According to r2SCAN+rVV10, orthorhombic Co1 O6 Y3 (space group Cmc2_1, No. 36) (remark: the magnetic order is undecided) has a maximum local moment m_max of 2.72 Bohr magnetons, a μ_0M of 0.35 T and an energy of the lowest non-ferromagnetic order relative to the ferromagnetic state of 2 meV per magnetic atom.

At the r2SCAN level, rock salt vanadium monohydride (space group Fm-3m, No. 225) shows a maximum local moment m_max of 0.10 Bohr magnetons, a μ_0M of 0.10 T and a magnitude of the spin polarisation of the Fermi-level density of states of 8 %.

According to r2SCAN+rVV10, rhombohedral Cr1 Hf3 S8 (space group R-3m, No. 166) (remark: the magnetic order is undecided) has a maximum local moment m_max of 2.63 Bohr magnetons, a μ_0M of 0.00 T, a magnitude of the spin polarisation of the Fermi-level density of states of 0.00 % and an energy of the lowest non-ferromagnetic order relative to the ferromagnetic state of -1 meV per magnetic atom.

According to r2SCAN+U, ZnVO(PO4) (space group C2/c) has a maximum local moment m_max of 1.51 Bohr magnetons, a μ_0M of 0.00 T and an energy of the lowest non-ferromagnetic order relative to the ferromagnetic state of -1 meV per magnetic atom.